- CsCl-type ScAl(110) with 7.8 O atoms/nm², randomly deposited and annealed, mean of 2 samples, 128 Å² surface cell: r²SCAN (remark: not checked against measurements; the bare face reconstructs in this cell) fraction of reflected electrons with conserved in-plane wavevector 0.54, interband reflection probability of electrons 0.27
- MnP-type NiSi(010) with one Ti adatom per surface cell, 114 Å² surface cell: r²SCAN (remark: not checked against measurements) fraction of reflected electrons with conserved in-plane wavevector 0.50, interband reflection probability of electrons 0.50
- (100)-oriented CsCl-type NiAl surface ending in a layer of Al and carrying one Ta adatom per simulation cell, 131 Å² surface cell: r²SCAN (remark: not checked against measurements) fraction of reflected electrons with conserved in-plane wavevector 0.64, interband reflection probability of electrons 0.04
- N adatom on fcc Cu(111), one per surface cell, 89 Å² surface cell: r²SCAN (remark: not checked against measurements) fraction of reflected electrons with conserved in-plane wavevector 0.43, interband reflection probability of electrons 0.00
- single N adatom per surface supercell on Al-terminated θ-phase CuAl2(001), 144 Å² surface cell: r²SCAN (remark: not checked against measurements) fraction of reflected electrons with conserved in-plane wavevector 0.85, interband reflection probability of electrons 0.21
- thin melt-quenched SiC film on fcc Cu(100), layer of 45 atoms per nm², mean of 2 samples, 102 Å² surface cell: r²SCAN (remark: not checked against measurements; a learned potential made the layer) fraction of reflected electrons with conserved in-plane wavevector 0.17, interband reflection probability of electrons 0.00
- CsCl-type IrAl(110) with 7.9 H atoms/nm², randomly deposited and annealed, mean of 2 samples, 101 Å² surface cell: r²SCAN (remark: not checked against measurements; a wider cell would probably scatter more) fraction of reflected electrons with conserved in-plane wavevector 0.78, interband reflection probability of electrons 0.08
- hexagonal close-packed Ru(11-20) with one N adsorbate per cell, 80 Å² surface cell: r²SCAN (remark: not checked against measurements) fraction of reflected electrons with conserved in-plane wavevector 0.68, interband reflection probability of electrons 0.51
- bcc Mo(110) with one adsorbed Ta atom per cell, 112 Å² surface cell: r²SCAN (remark: not checked against measurements) fraction of reflected electrons with conserved in-plane wavevector 0.63, interband reflection probability of electrons 0.25
- MnP-type RhSi(010) with one F adatom per surface cell, 142 Å² surface cell: r²SCAN (remark: not checked against measurements) fraction of reflected electrons with conserved in-plane wavevector 0.95, interband reflection probability of electrons 0.31
- P-3m1 Pt2Al3(01-12) roughened by a half-monolayer strip of its own atoms between two straight steps, steps about 17.9 Å apart, 151 Å² surface cell: r²SCAN (remark: not checked against measurements) fraction of reflected electrons with conserved in-plane wavevector 0.37, interband reflection probability of electrons 0.43
- C1 (fluorite) CoSi2(110) with one C* adsorbate per cell, 120 Å² surface cell: r²SCAN (remark: not checked against measurements; the bare face reconstructs in this cell) fraction of reflected electrons with conserved in-plane wavevector 0.42, interband reflection probability of electrons 0.46
- fcc Rh(111) under a graphene monolayer, 100 Å² surface cell: r²SCAN (remark: not checked against measurements) fraction of reflected electrons with conserved in-plane wavevector 0.99, interband reflection probability of electrons 0.27
- Os2Al3-type Ru2Al3(110) with 16.1 O atoms per nm², deposited at random and annealed, mean of 2 samples, 155 Å² surface cell: r²SCAN (remark: not checked against measurements; a lower electronic state was found but not used) fraction of reflected electrons with conserved in-plane wavevector 0.46, interband reflection probability of electrons 0.54
- N adatom on fcc Rh(100), one per surface cell, 116 Å² surface cell: r²SCAN (remark: not checked against measurements) fraction of reflected electrons with conserved in-plane wavevector 0.69, interband reflection probability of electrons 0.34
- L10 TiAl(111) with one adsorbed N atom per cell, 111 Å² surface cell: r²SCAN (remark: not checked against measurements) fraction of reflected electrons with conserved in-plane wavevector 0.65, interband reflection probability of electrons 0.04
- single C atom adsorbed on the bcc W(100) surface in each periodic cell, 161 Å² surface cell: r²SCAN (remark: not checked against measurements; the bare face reconstructs in this cell) fraction of reflected electrons with conserved in-plane wavevector 0.66, interband reflection probability of electrons 0.37
- Cl-covered fcc Al(111), 3.6 Cl atoms nm⁻², random deposition followed by annealing, mean of 2 samples, 111 Å² surface cell: r²SCAN (remark: not checked against measurements) fraction of reflected electrons with conserved in-plane wavevector 0.66, interband reflection probability of electrons 0.07
- Al2O3-capped NiAl(110) in the CsCl structure, thin cap generated by melt-quench, layer of 48 atoms per nm², mean of 2 samples, 93 Å² surface cell: r²SCAN (remark: not checked against measurements; a learned potential made the layer) fraction of reflected electrons with conserved in-plane wavevector 0.57, interband reflection probability of electrons 0.08
- Pnma Rh2Si(010) with one adsorbed F atom per cell, 80 Å² surface cell: r²SCAN (remark: not checked against measurements; a wider cell would probably scatter more) fraction of reflected electrons with conserved in-plane wavevector 0.67, interband reflection probability of electrons 0.51
- Mo/Si-terminated A15 Mo3Si(100) under a thin melt-quenched Al2O3 layer, layer of 52 atoms per nm², mean of 2 samples, 95 Å² surface cell: r²SCAN (remark: not checked against measurements; a learned potential made the layer) fraction of reflected electrons with conserved in-plane wavevector 0.61, interband reflection probability of electrons 0.47
- S adatom on fcc Ir(111), one per surface cell, 102 Å² surface cell: r²SCAN (remark: not checked against measurements) fraction of reflected electrons with conserved in-plane wavevector 0.68, interband reflection probability of electrons 0.46
- CsCl-type RuAl(110) with one Ta adatom per surface cell, 101 Å² surface cell: r²SCAN (remark: not checked against measurements) fraction of reflected electrons with conserved in-plane wavevector 0.64, interband reflection probability of electrons 0.34
- L12 Al3Lu(111) under a thin melt-quenched TiN layer, layer of 43 atoms per nm², mean of 2 samples, 120 Å² surface cell: r²SCAN (remark: not checked against measurements; a learned potential made the layer; so thin a layer can crystallize, which makes the result depend on the cell) fraction of reflected electrons with conserved in-plane wavevector 0.36, interband reflection probability of electrons 0.41
- Pd/Si-terminated Fe2P-type Pd2Si(0001) with one adsorbed N atom per cell, cut with its top layer 1.75 Å above the next (Pd/Si) layer, termination variant 1, 145 Å² surface cell: r²SCAN (remark: not checked against measurements) fraction of reflected electrons with conserved in-plane wavevector 0.69, interband reflection probability of electrons 0.29
- MnP-type PtSi(010) roughened by 0.5 monolayer of its own atoms on random lattice sites, mean of 2 samples, 134 Å² surface cell: r²SCAN (remark: not checked against measurements) fraction of reflected electrons with conserved in-plane wavevector 0.38, interband reflection probability of electrons 0.51
- Si-terminated NiSi2(111) (CaF2 structure) after random Cl deposition to an areal density of 4.0 atoms/nm² and a post-deposition anneal, mean of 2 samples, cut with its top layer 0.78 Å above the next (Ni) layer, 151 Å² surface cell: r²SCAN (remark: not checked against measurements; the samples are probably one ordered structure) fraction of reflected electrons with conserved in-plane wavevector 0.85, interband reflection probability of electrons 0.28
- thin melt-quenched Al2O3 film on fcc Ir(111), layer of 49 atoms per nm², mean of 2 samples, 102 Å² surface cell: r²SCAN (remark: not checked against measurements; a learned potential made the layer) fraction of reflected electrons with conserved in-plane wavevector 0.44, interband reflection probability of electrons 0.50
- hcp Ru(0001) capped with a thin melt-quenched TiN layer, layer of 43 atoms per nm², mean of 2 samples, 101 Å² surface cell: r²SCAN (remark: not checked against measurements; a learned potential made the layer; so thin a layer can crystallize, which makes the result depend on the cell) fraction of reflected electrons with conserved in-plane wavevector 0.38, interband reflection probability of electrons 0.47
- D022 Al3Ti(112) under a thin melt-quenched Al2O3 layer, layer of 50 atoms per nm², mean of 2 samples, 110 Å² surface cell: r²SCAN (remark: not checked against measurements; a learned potential made the layer) fraction of reflected electrons with conserved in-plane wavevector 0.42, interband reflection probability of electrons 0.35
- C54 TiSi2(001) with one adsorbed Ta atom per cell, 157 Å² surface cell, with a the shortest axis and c the longest: r²SCAN (remark: not checked against measurements; the bare face reconstructs in this cell; includes a change of the whole surface's reconstruction) fraction of reflected electrons with conserved in-plane wavevector 0.30, interband reflection probability of electrons 0.54
- D513 Ni2Al3(11-20) under a thin melt-quenched Al2O3 layer, layer of 52 atoms per nm², mean of 2 samples, 135 Å² surface cell: r²SCAN (remark: not checked against measurements; a learned potential made the layer) fraction of reflected electrons with conserved in-plane wavevector 0.46, interband reflection probability of electrons 0.53